SrCa2Ga3Ge3H3 (space group R3)
functional: PBEsol
remark: doubtful
static εr: 24

CuAlSi2O6 (space group C2/c), Hg substituting for Al, 1 in 4
functional: PBEsol
average distance from the dopant site to its 4 nearest neighbors: 2.296 Å
lattice volume change on a per-atom basis: -5.587 %